We ran r²SCAN ΔSCF on r²SCAN+rVV10 geometries on a surface Rh atom (bonded to 9 Rh, and to N and Zr of the adsorbate; 0.2 Å above the adsorbate-free surface's top heavy atom; one of 3 alike) beside intact adsorbed Zr(NMe2)4 on clean Rh(111) surface (surface coverage 1.01 nm⁻²) (remark: its lab check passed, but had no case like this) and found that its Rh 3d5/2 core-electron binding energy (CEBE) from EF on a scale anchored to one measured line is 307.18 eV, its Rh 3d5/2 relative binding energy (substrate line set to zero) is -0.04 eV, its Rh 3d5/2 BE shift from the substrate line (initial-state part only) is -0.24 eV and its final-state (screening) contribution to the Rh 3d5/2 binding energy shift from the substrate line is 0.20 eV.